{"formula": "TaTiNb5Pd", "sg": "Immm", "case": "+1.2% uniaxial strain along [100]", "xc": "r²SCAN", "lattice parameter along the a axis [Å]": 6.556, "b-axis length [Å]": 6.474, "c-axis lattice parameter [Å]": 6.548, "density [g/cm^3]": 9.557, "mean nearest-neighbour distance [Å]": 2.826, "minimum first-shell distance around Pd [Å]": 2.826}